Computed values

r2SCAN+U predicts that AgNiIrF6 [P-31c] has an electron density of states mass of 0.57 m_e, an effective density of conduction states at 300 K of 1.1e+19 per cm³, a distance to the next conduction band of its spin of 0.53 eV, a hole mass of 7.9 m_e, a hole density of states mass of 11 m_e and an effective density of valence states at 300 K of 9.8e+20 per cm³.

r2SCAN gives Sr2Mg2Cu [C2/c] a field gradient Vzz (Sr) of 1.28 ×10²¹ V/m², a field gradient's asymmetry (Sr) of 0.83, a quadrupole coupling size (Sr) of 9.44 MHz, a highest NQR line (Sr) of 1.48 MHz, a field gradient Vzz (Mg) of 0.63 ×10²¹ V/m² and a field gradient's asymmetry (Mg) of 0.41.

r2SCAN predicts that HfTi3Ga4 [Pmma] has a volume of 16.2 Å³ per atom.

r2SCAN+rVV10 predicts that FeRuS2 [P-4m2] has a volume of 17.5 Å³ per atom.